With transition-state theory on optB88-vdW//r²SCAN+rVV10, we obtain for SiH4 adsorbed on amorphous SiO2 with a methylated surface, used as a model of SiOCH, having 2.8 Si-CH3 and 1.4 OH per square nanometer (cell footprint 1.45 nm², gas pressure set to 10 Pa) (remark: not checked against measurements; one patch of a glass that a learned potential made; the slab may have a lower form) a log10(equilibrium coverage) of the molecularly adsorbed species at 250 °C, as a fraction of sites and with reactions neglected of -6.2.
Calculations on (cyclopentadienyl)tris(dimethylamido)zirconium adsorbed on amorphous Si3N4 with 4.3 NH2 and 4.3 NH per 100 Å² of surface (cell footprint 1.16 nm², gas pressure set to 10 Pa) with transition-state theory on ωB97M-V//r²SCAN+rVV10 (remark: not checked against measurements; one patch of a glass that a learned potential made; the slab has a lower form) yield a log10(equilibrium coverage) of the molecularly adsorbed species at 250 °C, as a fraction of sites and with reactions neglected of -4.3.
With transition-state theory on optB88-vdW//r²SCAN+rVV10, we obtain for H2O adsorbed on a full inhibitor layer of 3-hexyne (bound by hexyne → C6H9* + ½ H2; 3.2 per nm²) on clean (0001) surface of ruthenium (cell footprint 1.57 nm², gas pressure set to 10 Pa) (remark: r2SCAN+rVV10 missed its lab check on layers' densities and losses) a log10(equilibrium coverage) of the molecularly adsorbed species at 250 °C, as a fraction of sites and with reactions neglected of -10.7.
With transition-state theory on rev-vdW-DF2//r²SCAN+rVV10, we obtain for (cyclopentadienyl)tris(dimethylamido)hafnium adsorbed on a full inhibitor layer of acetylacetone (enol) (bound by Hacac + OH* → C5H7O2* + H2O; 3.3 per nm²) on amorphous HfO2 with 6.7 OH per 100 Å² of surface (cell footprint 1.19 nm², gas pressure set to 10 Pa) (remark: not checked against measurements; one patch of a glass that a learned potential made; with estimated vibrations) a log10(equilibrium coverage) of the molecularly adsorbed species at 250 °C, as a fraction of sites and with reactions neglected of -10.2.